r2SCAN-D4//ωB97X-D3(BJ) predicts that gaseous ScI (name: scandium monoiodide) (remark: not checked against measurements; probably a little low, as the bonds to iodine come out too short) has an E(neutral) − E(anion) at the anion's equilibrium geometry of 1.13 eV.